First-principles data

1. Rh substituted at the Ni position in non-crystalline Ni60Nb40, arithmetic mean over sites: RPBE on r²SCAN geometries (remark: not checked against measurements; a learned potential made the glass; only 2 sites gave a value; sites were chosen for an easy hop of the host's atom) Eb(solute–V_Ni), neighbouring pair, positive for attraction 0.12 eV, migration energy for exchange with a neighbouring Ni vacancy 0.23 eV
2. Mo on Ni's site in amorphous Ni50Zr50, mean over sites: PBEsol on r²SCAN geometries (remark: not checked against measurements; a learned potential made the glass; only 1 site gave a value; sites were chosen for an easy hop of the host's atom) Eb(solute–V_Ni), neighbouring pair, positive for attraction -0.24 eV, migration energy for exchange with a neighbouring Ni vacancy 0.49 eV
3. Ru substituted at the Ni position in non-crystalline Ni50Zr50, arithmetic mean over sites: PBEsol on r²SCAN geometries (remark: not checked against measurements; a learned potential made the glass; only 1 site gave a value; sites were chosen for an easy hop of the host's atom) Eb(solute–V_Ni), neighbouring pair, positive for attraction -0.08 eV, migration energy for exchange with a neighbouring Ni vacancy 0.56 eV
4. Ru substituted at the Ni position in non-crystalline Ni55W45, arithmetic mean over sites: RPBE on r²SCAN geometries (remark: not checked against measurements; a learned potential made the glass; sites were chosen for an easy hop of the host's atom) Eb(solute–V_Ni), neighbouring pair, positive for attraction -0.01 eV
5. Ir substituted at the Ni position in non-crystalline Ni50Zr50, arithmetic mean over sites: PBEsol on r²SCAN geometries (remark: not checked against measurements; a learned potential made the glass; only 2 sites gave a value; sites were chosen for an easy hop of the host's atom) Eb(solute–V_Ni), neighbouring pair, positive for attraction 0.04 eV, migration energy for exchange with a neighbouring Ni vacancy 0.39 eV
6. Ru substituted at the Ni position in non-crystalline Ni50Ta50, arithmetic mean over sites: RPBE on r²SCAN geometries (remark: not checked against measurements; a learned potential made the glass; only 2 sites gave a value; sites were chosen for an easy hop of the host's atom) Eb(solute–V_Ni), neighbouring pair, positive for attraction 0.23 eV, migration energy for exchange with a neighbouring Ni vacancy 1.27 eV
7. Au substituted at the Ni position in non-crystalline Ni50Zr50, arithmetic mean over sites: RPBE on r²SCAN geometries (remark: not checked against measurements; a learned potential made the glass; only 1 site gave a value; sites were chosen for an easy hop of the host's atom) Eb(solute–V_Ni), neighbouring pair, positive for attraction -0.14 eV, migration energy for exchange with a neighbouring Ni vacancy 0.36 eV
8. Mo substituted at the Ni position in non-crystalline Ni60Nb40, arithmetic mean over sites: RPBE on r²SCAN geometries (remark: not checked against measurements; a learned potential made the glass; only 1 site gave a value; sites were chosen for an easy hop of the host's atom) Eb(solute–V_Ni), neighbouring pair, positive for attraction -0.01 eV, migration energy for exchange with a neighbouring Ni vacancy 0.07 eV
9. Mo on Ni's site in amorphous Ni55W45, mean over sites: PBEsol on r²SCAN geometries (remark: not checked against measurements; a learned potential made the glass; only 2 sites gave a value; sites were chosen for an easy hop of the host's atom) Eb(solute–V_Ni), neighbouring pair, positive for attraction -0.02 eV